Relaxed structures from a DFT study of the aqueous cleavage of the Si-O bond of Si(C(CH3)3)(CH3)2-OSiH3 (a cluster model of a silylated oxide or low-k film) by HF2⁻; 3 further explicit waters

They can include metastable forms and fragments. Learned potentials proposed many of the starting structures.

The reactants' complex (6 C, 2 F, 25 H, 4 O and 2 Si atoms, charge -1, singlet), relaxed in B3LYP-D4 in a continuum of water:
39
pbc="F F F"
C 2.855 0.605 1.191
C 1.803 -0.473 0.862
C 0.784 -0.563 2.013
C 2.502 -1.835 0.694
Si 0.921 0.001 -0.746
C 2.122 0.182 -2.161
C -0.107 1.539 -0.553
O -0.147 -1.245 -1.131
Si -0.128 -2.734 -1.835
F -3.726 1.329 -1.93
F -3.477 3.325 -0.85
O -2.859 -0.715 -0.468
O -2.831 0.172 2.106
O -2.978 2.963 1.81
H 3.365 0.362 2.141
H 3.628 0.676 0.41
H 2.399 1.602 1.308
H 0.303 0.409 2.209
H 1.286 -0.878 2.946
H -0.01 -1.298 1.801
H 1.779 -2.649 0.517
H 3.058 -2.094 1.613
H 3.222 -1.833 -0.14
H 2.754 -0.711 -2.284
H 2.785 1.046 -1.991
H 1.579 0.353 -3.105
H 0.537 2.398 -0.307
H -0.636 1.769 -1.492
H -0.856 1.436 0.246
H 1.19 -2.999 -2.459
H -1.187 -2.783 -2.872
H -0.404 -3.771 -0.811
H -3.599 2.346 -1.386
H -1.917 -0.841 -0.702
H -3.166 0.038 -1.03
H -1.949 -0.047 2.442
H -2.832 -0.167 1.172
H -3.151 3.095 0.852
H -2.916 1.987 1.918

The products' complex (6 C, 2 F, 25 H, 4 O and 2 Si atoms, charge -1, singlet), relaxed in B3LYP-D4 in a continuum of water:
39
pbc="F F F"
C 0.277 1.283 0.162
C 0.019 1.137 -1.351
C 0.924 2.118 -2.126
C -1.459 1.453 -1.654
Si 0.431 -0.619 -1.902
C -0.021 -0.968 -3.668
C 2.168 -1.132 -1.501
O -0.17 0.017 3.772
Si -0.869 1.506 3.782
F -1.426 -1.999 3.034
F -0.544 -1.62 -0.988
O 0.434 -2.921 1.424
O 2.148 -0.972 2.53
O -2.775 -1.209 0.909
H -0.336 0.583 0.75
H 0.024 2.306 0.491
H 1.332 1.103 0.418
H 0.7 3.156 -1.822
H 0.768 2.051 -3.215
H 1.993 1.938 -1.924
H -2.142 0.766 -1.131
H -1.679 1.394 -2.732
H -1.701 2.478 -1.321
H 0.189 -2.02 -3.92
H -1.086 -0.767 -3.862
H 0.575 -0.331 -4.342
H 2.883 -0.539 -2.094
H 2.324 -2.195 -1.745
H 2.4 -0.982 -0.435
H -1.978 1.592 2.797
H -1.417 1.833 5.126
H 0.172 2.508 3.447
H -0.717 -0.803 3.496
H -0.287 -2.626 2.043
H 0.149 -2.591 0.555
H 1.662 -1.69 2.068
H 1.428 -0.499 2.999
H -2.29 -1.504 1.722
H -2.103 -1.235 0.209

An intermediate (6 C, 2 F, 25 H, 4 O and 2 Si atoms, charge -1, singlet), relaxed in B3LYP-D4 in a continuum of water:
39
pbc="F F F"
C -1.246 -1.37 2.201
C -0.289 -0.305 1.628
C -0.819 1.089 2.019
C 1.083 -0.529 2.297
Si -0.136 -0.399 -0.294
C -0.785 1.008 -1.375
C 0.925 -1.8 -0.979
O -1.729 -1.353 -0.594
Si -2.077 -2.89 -1.049
F 1.518 0.669 -0.226
F -3.757 -0.112 -0.094
O 1.943 3.194 0.421
O 2.637 0.93 -2.619
O 2.602 3.73 -2.263
H -1.244 -1.312 3.304
H -2.282 -1.231 1.865
H -0.937 -2.39 1.925
H -0.151 1.894 1.678
H -0.907 1.174 3.118
H -1.818 1.281 1.593
H 0.968 -0.522 3.397
H 1.809 0.248 2.028
H 1.516 -1.505 2.02
H -0.349 1.981 -1.111
H -0.503 0.795 -2.422
H -1.88 1.09 -1.345
H 1.997 -1.634 -0.812
H 0.662 -2.763 -0.51
H 0.764 -1.91 -2.065
H -1.588 -3.186 -2.421
H -3.555 -3.045 -1.04
H -1.501 -3.905 -0.129
H -2.899 -0.614 -0.293
H 1.116 3.587 0.737
H 1.72 2.246 0.237
H 1.979 0.611 -3.254
H 2.221 0.785 -1.734
H 2.359 3.68 -1.313
H 2.634 2.783 -2.524
